When Au incorporated on the Ag sublattice in AgCa$_2$Ni$_3$Sb$_4$ (P-4m2, no. 115) (on 1 of 4 sublattice sites) is calculated with LDA, the density of states within about 0.4 eV of the Fermi level is 0.474 states/eV per atom.
When Cd incorporated on the Mg sublattice in AlMgRh$_2$ (P4/mmm, no. 123) (on 1 of 8 sublattice sites) is calculated with r²SCAN, the substitution energy is 0.84 eV.
We ran HSE06 on a neutral O interstitial in MgZnSe2 (Cm) (24-atom cell, from the pure elements) (remark: doubtful: it includes the strain energy of another functional's geometry) and found that its defect formation energy is -0.46 eV.
When In2AlNP2 (Imm2) is calculated with r²SCAN, the hole mass (harmonic mean over directions) is 0.166 m_e.
When W substituting for V in Bi4V2O11 (P-1) (1 in 4) is calculated with GGA-PBEsol (remark: doubtful: differences from other cells or methods may come from unequal k-meshes, smearings or other settings), the largest spin moment on one atom is 0.232 μB.
When Nb$_5$Te (Cmmm, no. 65) is calculated with PET-OMat-S (machine-learned potential), the shear modulus (Hill average) is 29.59 GPa, the Young's modulus (Hill average) is 83.51 GPa, the Poisson's ratio (Hill average) is 0.411, the longitudinal speed of sound in a polycrystal is 4.733 km/s, the transverse speed of sound in a polycrystal is 1.838 km/s and the elastic Debye temperature is 233.7 K.
We ran r²SCAN on Cd incorporated on the Ga sublattice (next to 1 Ga, 5 Hf and 3 Zn) in Ga$_3$Hf$_3$Zn (C2/m, no. 12) (on 1 of 18 sublattice sites) and found that its substitution energy is 1.35 eV.
We ran r²SCAN on a neutral C-site vacancy (site 1 of 9) in C$_9$Ge$_5$Si$_2$ (Pm, no. 6) (32-atom supercell, referenced to the pure elements) (remark: doubtful: it includes the strain energy of another functional's geometry) and found that its defect formation energy is 0.46 eV.
When Mg incorporated on the Ti sublattice in NbSiTi (P31m, no. 157) (on 1 of 9 sublattice sites) is calculated with r²SCAN, the density of states within about 0.4 eV of the Fermi level is 0.532 states/eV per atom.
When AuCu$_5$Sn$_6$ (R-3, no. 148) is calculated with r2SCAN+D3(BJ)-ATM+SOC, the theoretical band gap is 0.00 eV.
When HgGaTeI (P3m1) is calculated with HSE06+D3(BJ), the theoretical band gap is 1.49 eV.
We ran SevenNet-l3i5 (machine-learned potential) on CuF$_8$MgSr (Cm, no. 8) and found that its energy of formation is -2.49 eV per atom.